Calculated properties

[HSE] Ba3ZnS4 in I-43m: calculated minimum direct band gap = 3.22 eV
[HSE] ordered Ba0.5Sr0.5I2 in P4/mmm: calculated minimum direct band gap = 3.96 eV
[HSE] La2CdPtO6 in P2_1/c: calculated minimum direct band gap = 3.31 eV
[r²SCAN] SrCrMoO7 in C2/m: calculated minimum direct band gap = 2.81 eV
[r²SCAN+rVV10] sodium triborate (NaB3O5) in Pccn, spin polarization neglected: calculated minimum direct band gap = 5.77 eV
[HSE] NaLi5F6 in C2/m: calculated minimum direct band gap = 10.59 eV, mass per unit volume = 2.68 g/cm3
[r²SCAN] CoVO4 in P2/c, spin polarization neglected: calculated minimum direct band gap = 0.25 eV
[GGA-PBE] CsScSe2 in R-3m: calculated minimum direct band gap = 2.01 eV
[r²SCAN+rVV10] plumbous hydroxide (Pb(OH)2) in Pmn2_1: calculated minimum direct band gap = 3.38 eV
[HSE] CsMgAlF6 in Imma: calculated minimum direct band gap = 9.50 eV
[HSE] Be2B2O5 in Imm2: calculated minimum direct band gap = 7.70 eV
[HSE] BaSr2HfB2O8 in P-3m1: calculated minimum direct band gap = 5.45 eV, mass per unit volume = 6.19 g/cm3, energy above the lowest-energy combination of other phases = 115 meV per atom